Calculated properties

1. gaseous Rh(Me-amd)(C2H4)⁻, anion of: (N,N'-dimethylacetamidinato)(ethylene)rhodium: ωB97M-V//ωB97X-D3(BJ) ground-state multiplicity 2
2. gaseous LuMe2⁻, anion of: dimethyllutetium: ωB97M-V//ωB97X-D3(BJ) ground-state multiplicity 1
3. gaseous Zr(OtBu)2⁻, anion of: bis(tert-butoxo)zirconium: ωB97M-V//ωB97X-D3(BJ) ground-state multiplicity 2
4. gaseous CCl2: ωB97M-V//PBE0-D3(BJ) spin multiplicity of the ground state 1
5. gaseous SiCp⁻, rearranged, anion of: (cyclopentadienyl)silicon: ωB97M-V//ωB97X-D3(BJ) (remark: a ground state's spin is unsure) ground-state multiplicity 1
6. gaseous Si(vinyl)⁻, anion of: vinylsilicon: ωB97M-V//ωB97X-D3(BJ) ground-state multiplicity 3
7. gaseous Re(NMe2), name: (dimethylamido)rhenium: ωB97M-V//ωB97X-D3(BJ) ground-state multiplicity 5
8. gaseous CoO(OH)⁻, anion of: hydroxooxocobalt: ωB97M-V//ωB97X-D3(BJ) ground-state multiplicity 4